{"formula": "tetragonal ReIr₈", "sg": "I4/mmm, No. 139", "xc": "HSE06", "electronic density of states near the Fermi level (within about 0.2 eV) [states/eV per atom]": 0.502}
{"formula": "orthorhombic La₂S₂HF", "sg": "Pmmn, No. 59", "xc": "PET-MAD-S 1.6+D3(BJ) (machine-learned potential)", "energy relative to the ordered P-6m2 structure [meV/atom]": -3.236}
{"formula": "tetragonal LiAg₂TaSe₄", "sg": "I-4, No. 82", "case": "-3% [100] uniaxial strain", "xc": "HSE06", "average volume per atom [Å3/atom]": 26}
{"formula": "CdHg3S4", "sg": "R3m", "xc": "GAM", "remark": "doubtful: the gap is so narrow that the bands may be crossed or inverted", "theoretical minimum direct energy gap [eV]": 0.078}
{"formula": "trigonal Hf₂Ni₄ZnGa", "sg": "P-3m1, No. 164", "case": "+1.6% [1-100] uniaxial strain", "xc": "PBEsol", "reflectivity at 589 nm [%]": 47.39, "589 nm refractive index": 2.705, "imaginary refractive index (589 nm)": 2.615, "193 nm refractive index": 1.361, "imaginary refractive index (193 nm)": 2.248}
{"formula": "trigonal ZrSnPtS₆", "sg": "P3m1, No. 156", "xc": "HSE06+D3", "electron effective mass [mₑ]": 0.60}
{"formula": "monoclinic Na₅AuCl₄", "sg": "C2/m, No. 12", "xc": "WC", "remark": "doubtful: it includes the strain energy of another functional's geometry", "formation energy [eV per atom]": -1.5}
{"formula": "triclinic KLi₂Pb₂Cl₈", "sg": "P-1, No. 2", "xc": "r²SCAN", "average volume per atom [Å3/atom]": 29}
{"formula": "monoclinic Ti₄MoWSe₂Te₁₀", "sg": "Cm, No. 8", "case": "-1% [010] uniaxial strain", "xc": "HSE06", "theoretical energy band gap [eV]": 0.0}
{"formula": "rhombohedral Ir₂CuAl₄", "sg": "R-3m, No. 166", "case": "+1.5% equibiaxial strain in (0001)", "xc": "PET-OMAD-S (machine-learned potential)", "strain-induced change in total energy [meV/atom]": 6.184, "average in-plane stress (σ_xx + σ_yy)/2 (tensile > 0) [GPa]": 4.463}
{"formula": "Zn3SSeTe", "sg": "Imm2", "case": "+3% uniaxial strain along [010]", "xc": "vdW-DF", "hole conductivity effective mass (directional harmonic mean) [mₑ]": 0.279}
{"formula": "monoclinic C₄H₄Cl₂HgN₂O", "sg": "P2₁/c, No. 14", "case": "at p = 3 GPa", "xc": "r2SCAN+D3(BJ)", "electron effective mass [mₑ]": 1.62}